According to r²SCAN, Si4 Ti5 [P4₁2₁2] (at 600 K) has a phonon frequency below which 50% of the heat is carried of 91 1/cm and a phonon frequency below which 90% of the heat is carried of 162 1/cm.